Q: What does r2SCAN give for cubic Cu3La3P4 [I-43d, No. 220]?
A: The electronic permittivity is 16.14, the lowest optical vibration at Γ is 61 cm⁻¹ and the highest vibration at Γ, with the longitudinal shift is 266 cm⁻¹.

Q: What does r2SCAN give for monoclinic Mo2V2O11 [C2/m, No. 12]?
A: The electronic permittivity is 6.06.

Task: estimate the r2SCAN result for rhombohedral sodium bismuth disulfide (NaBiS2) [R-3m, No. 166].
Answer: electronic permittivity 7.62, lowest optical vibration 78 cm⁻¹, highest vibration at Γ, with the longitudinal shift 276 cm⁻¹ and frequency of Na in step with its own copies 144 cm⁻¹

Q: What does r2SCAN give for orthorhombic Na4P2O7 [P212121, No. 19]?
A: The electronic permittivity is 2.22, the lowest optical vibration is 41 cm⁻¹, the highest vibration at Γ, with the longitudinal shift is 1208 cm⁻¹ and the polar coupling factor 1/ε∞ − 1/ε0 is 0.275.